{"compound": "MnFeS3", "space_group": "P21/m", "method": "HSE06", "net magnetization [Bohr magnetons per atom]": 1.01}
{"compound": "LiCeCu2P2", "system": "(11-20) film, about 8 Å thick", "method": "BEEF-vdW", "net magnetization [Bohr magnetons per atom]": 0.16}
{"compound": "MnNiSn(11-20) surface", "space_group": "P63/mmc", "system": "6.5-Å-thick slab", "method": "r2SCAN+rVV10", "net magnetization [Bohr magnetons per atom]": 1.42}
{"compound": "MnSi2(001) surface", "space_group": "I4/mmm", "system": "11.0-Å-thick slab", "method": "LDA", "net magnetization [Bohr magnetons per atom]": 0.11}